Calculated properties

At the MACE-MPA-0 (machine-learned potential) level, zinc-blende CdS (F-43m) (+2% biaxial strain in the (111) plane) shows a strain energy per atom of 5.668 meV atom⁻¹ and an avg. in-plane stress (+ = tension) of 1.706 GPa. At the PET-OMat-S (machine-learned potential) level, zinc-blende Si0.5Ge0.5 (F-43m) (-2.4% biaxial strain in the (001) plane) shows a strain energy per atom of 11.78 meV atom⁻¹ and an avg. in-plane stress (+ = tension) of -3.639 GPa. According to SevenNet-0 (machine-learned potential), NaNCO (R3m) (+2% biaxial strain in the (0001) plane, other dimensions held) has a strain energy per atom of 1.777 meV atom⁻¹ and an avg. in-plane stress (+ = tension) of 0.897 GPa. According to PET-OMat-S (machine-learned potential), B2NAs (P-4m2) (-1.5% uniaxial strain along [110]) has a strain energy per atom of 1.809 meV atom⁻¹ and a σ (uniaxial, tension positive) of -4.068 GPa. At the PET-OMat-S (machine-learned potential) level, B1 ZrN (-0.75% biaxial strain in the (001) plane) shows a strain energy per atom of 2.304 meV atom⁻¹ and an avg. in-plane stress (+ = tension) of -4.199 GPa. According to GFN1-xTB (tight binding), zinc-blende GaAs (-3% biaxial strain in the (111) plane) has a strain energy per atom of 16.65 meV atom⁻¹ and an avg. in-plane stress (+ = tension) of -3.969 GPa. At the LDA level, cubic ZnS (+4.5% shear strain between [001] and [110]) shows a strain energy per atom of 6.101 meV atom⁻¹ and a shear stress of 2.325 GPa. According to PET-OMat-S (machine-learned potential), cooperite (PtS) (-3% biaxial strain in the (001) plane, other dimensions held) has a strain energy per atom of 26.02 meV atom⁻¹ and an avg. in-plane stress (+ = tension) of -8.006 GPa. According to Stillinger-Weber (force field), zinc-blende CdSe (F-43m) (+1.6% biaxial strain in the (001) plane) has a strain energy per atom of 4.009 meV atom⁻¹ and an avg. in-plane stress (+ = tension) of 1.423 GPa. At the PET-MAD-S 1.6 (machine-learned potential) level, InAlPAs (P3m1) (+1.2% biaxial strain in the (0001) plane) shows a strain energy per atom of 3.247 meV atom⁻¹ and an avg. in-plane stress (+ = tension) of 1.760 GPa. At the PET-OMAD-S (machine-learned potential) level, body-centered cubic Nb (-2% uniaxial strain along [110]) shows a strain energy per atom of 1.207 meV atom⁻¹ and a σ (uniaxial, tension positive) of -1.107 GPa. At the PET-MAD-S 1.6 (machine-learned potential) level, LaSF (P4/nmm) (+3% biaxial strain in the (001) plane, other dimensions held) shows a strain energy per atom of 21.61 meV atom⁻¹ and an avg. in-plane stress (+ = tension) of 5.619 GPa. According to r²SCAN, SrGaSnH (P3m1) (+4.5% uniaxial strain along [0001]) has a strain energy per atom of 6.950 meV atom⁻¹ and a σ (uniaxial, tension positive) of 2.304 GPa. According to LAK, ceria (CeO2) (Fm-3m) (+2% uniaxial strain along [111]) has a strain energy per atom of 1.882 meV atom⁻¹ and a σ (uniaxial, tension positive) of 2.509 GPa. According to GGA-PBE, GaBAs2 (P-4m2) (+2.4% biaxial strain in the (001) plane, other dimensions held) has a strain energy per atom of 12.63 meV atom⁻¹ and an avg. in-plane stress (+ = tension) of 4.287 GPa. At the PET-OMAD-S+D3(BJ) (machine-learned potential) level, ordered Sc0.5Al0.5N (R-3m) (+1.12% shear strain between [0001] and [11-20]) shows a strain energy per atom of 0.538 meV atom⁻¹ and a shear stress of 1.619 GPa. At the PBE+D3(BJ) level, T2-MgAl2C2 (+1.6% biaxial strain in the (11-20) plane, other dimensions held) shows a strain energy per atom of 5.624 meV atom⁻¹ and an avg. in-plane stress (+ = tension) of 5.095 GPa. At the CHGNet 0.3.0 (machine-learned potential) level, MgZnO2 (P-4m2) (+1% biaxial strain in the (100) plane) shows a strain energy per atom of 1.384 meV atom⁻¹ and an avg. in-plane stress (+ = tension) of 1.823 GPa. According to GFN1-xTB (tight binding), cubic AlAs (-1% uniaxial strain along [111]) has a strain energy per atom of 0.660 meV atom⁻¹ and a σ (uniaxial, tension positive) of -0.971 GPa. According to GGA-PBE, AlBAs2 (R3m) (-2.25% biaxial strain in the (0001) plane) has a strain energy per atom of 11.39 meV atom⁻¹ and an avg. in-plane stress (+ = tension) of -4.464 GPa. According to GGA-PBEsol, Ba2NH (R-3m) (+1% biaxial strain in the (0001) plane, other dimensions held) has a strain energy per atom of 1.197 meV atom⁻¹ and an avg. in-plane stress (+ = tension) of 0.967 GPa. According to GFN1-xTB (tight binding), lonsdaleite Si (+3% biaxial strain in the (10-10) plane) has a strain energy per atom of 19.68 meV atom⁻¹ and an avg. in-plane stress (+ = tension) of 4.455 GPa. According to LDA, zinc-blende BP (+1% uniaxial strain along [111], other dimensions held) has a strain energy per atom of 1.511 meV atom⁻¹ and a σ (uniaxial, tension positive) of 4.243 GPa. At the EAM (force field) level, L12 TaCo3 (Pm-3m) (+2% uniaxial strain along [001]) shows a strain energy per atom of 2.093 meV atom⁻¹ and a σ (uniaxial, tension positive) of 2.719 GPa.